At the PBEsol level, TaVC<sub>2</sub> (space group P4/mmm, no. 123) shows an elastic constant C<sub>13</sub> of 117.8 GPa, an elastic constant C<sub>33</sub> of 749.8 GPa and an elastic constant C<sub>44</sub> of 184.8 GPa.
According to PBE, WGeSi (space group I4mm, no. 107) has an elastic constant C<sub>13</sub> of 93.90 GPa, an elastic constant C<sub>33</sub> of 418.5 GPa, an elastic constant C<sub>44</sub> of 164.8 GPa, a polycrystalline Poisson's ratio ν (Hill average) of 0.186, a longitudinal acoustic velocity (polycrystalline average) of 6.105 km/s and an aggregate shear-wave velocity V<sub>S</sub> of 3.792 km/s.